Calculations on Ba₃Al₂N₄ (space group Pnna) with r2SCAN+SOC yield a valence spin splitting of 0.00 meV, a valence spin splitting coefficient α of 0.00 eV Å, a conduction spin splitting of 0.00 meV and a conduction spin splitting coefficient α of 0.00 eV Å. With r2SCAN+SOC, we obtain for LiYMg₂S₄ (space group P2/m) a valence spin splitting of 0.00 meV, a valence spin splitting coefficient α of 0.00 eV Å, a conduction spin splitting of 0.00 meV and a conduction spin splitting coefficient α of 0.00 eV Å. With r2SCAN+SOC, we obtain for Na(H₂)(SH) (space group Pmc2₁) a valence spin splitting of 0.00 meV and a conduction spin splitting of 0.00 meV. Calculations on Rb3Ta2NCl10 (space group I4/mmm) with r2SCAN+SOC yield a valence spin splitting of 0.00 meV, a valence spin splitting coefficient α of 0.00 eV Å, a conduction spin splitting of 0.00 meV and a conduction spin splitting coefficient α of 0.00 eV Å. With r2SCAN+SOC, we obtain for BiSc(PO₄)₂ (space group P3̄m1) a valence spin splitting of 0.00 meV, a valence spin splitting coefficient α of 0.00 eV Å, a conduction spin splitting of 0.00 meV and a conduction spin splitting coefficient α of 0.00 eV Å. With r2SCAN+SOC, we obtain for C₆H₄KN₃O₃S (space group P2₁2₁2₁) a valence spin splitting of 0.00 meV and a conduction spin splitting of 0.00 meV. With r2SCAN+SOC, we obtain for SrGeS₃ (space group C2/m) a valence spin splitting of 0.00 meV, a valence spin splitting coefficient α of 0.00 eV Å, a conduction spin splitting of 0.00 meV and a conduction spin splitting coefficient α of 0.00 eV Å. Calculations on K2MgGeTe4 (space group I-42m) with r2SCAN+SOC yield a valence spin splitting of 0.00 meV, a conduction spin splitting of 0.00 meV and a conduction spin splitting coefficient α of 0.07 eV Å. With r2SCAN+SOC, we obtain for Tl₃Y₂ScS₆ (space group C2/m) a valence spin splitting of 0.00 meV, a valence spin splitting coefficient α of 0.00 eV Å, a conduction spin splitting of 0.00 meV and a conduction spin splitting coefficient α of 0.00 eV Å. Calculations on barium tellurite (space group P2₁/c) with r2SCAN+SOC yield a valence spin splitting of 0.00 meV, a valence spin splitting coefficient α of 0.00 eV Å, a conduction spin splitting of 0.00 meV and a conduction spin splitting coefficient α of 0.00 eV Å. With r2SCAN+SOC, we obtain for KTlCdGeTe₄ (space group I222) a valence spin splitting of 34 meV and a conduction spin splitting of 36 meV. With r2SCAN+SOC, we obtain for C₉H₇FO (space group P1̄) a valence spin splitting of 0.00 meV, a valence spin splitting coefficient α of 0.00 eV Å, a conduction spin splitting of 0.00 meV and a conduction spin splitting coefficient α of 0.00 eV Å.